First-principles data

We ran HSE06 + SOC on electrons as charge carriers in MgBe<sub>2</sub>P<sub>2</sub> [P-3m1, trigonal] and found that its Seebeck coefficient at 600 K and a carrier concentration of 1e+18 cm⁻³ is -494 uV/K, its Seebeck coefficient at 600 K and a carrier concentration of 1e+19 cm⁻³ is -298 uV/K and its Seebeck coefficient at 600 K and a carrier concentration of 1e+20 cm⁻³ is -124 uV/K.

We ran DFT-r2SCAN on Al<sub>5</sub>O<sub>6</sub>(BO<sub>3</sub>) [Cmc2<sub>1</sub>, orthorhombic] and found that its refractive index for light polarized along the a axis is 1.617, its refractive index n<sub>b</sub> (E ∥ b) is 1.594 and its refractive index n<sub>c</sub> (E ∥ c) is 1.605.

We ran r2SCAN + SOC on electrons in SrBi2O6 [P63/mcm] and found that its peak thermoelectric power factor per relaxation time at room temperature is 2.6 ×10¹⁰ W/(m K² s), its peak thermoelectric power factor per relaxation time at 600 K is 7.4 ×10¹⁰ W/(m K² s) and its peak thermoelectric power factor per relaxation time at 900 K is 13 ×10¹⁰ W/(m K² s).

We ran DFT-r2SCAN on monoclinic promethia and found that its position of the strongest infrared absorption band is 233 cm⁻¹, its absolute infrared intensity of the most intense band is 761 km/mol, its sum of infrared (IR) band intensities is 4362 km/mol and its highest longitudinal-optic (LO) polar mode frequency is 601 cm⁻¹.